Task: estimate the rev-vdW-DF2 result for the reaction Cu(iPr-amd)* + H* → Cu* + HiPr-amd* on Al/Cu-terminated θ-CuAl2(101) (HiPr-amd: N,N'-diisopropylacetamidine, iPr-amd: N,N'-diisopropylacetamidinate).
Answer: Cu-N bond length in the transition state (breaking bond) 2.15 angstrom, N···H distance in the TS geometry (bond making) 1.46 angstrom, transition-state imaginary-mode wavenumber with immobile slab atoms, sign dropped 1175 cm-1, Bader charge on the adsorbate in the transition state (net) -1.33 e and ΔE_ZPE‡ for the forward reaction -0.06 eV

Task: estimate the rev-vdW-DF2 result for Cu(CH3NC(CH3)NCH2)* → Cu* + CH3NC(CH3)NCH2* at the Al/Cu-terminated η2-CuAl(001) surface, with axes labelled so that b < c < a.
Answer: Cu-N bond length in the transition state (breaking bond) 2.89 angstrom, transition-state imaginary-mode wavenumber with immobile slab atoms, sign dropped 49 cm-1, Bader charge on the adsorbate in the transition state (net) -1.95 e and ΔE_ZPE‡ for the forward reaction -0.02 eV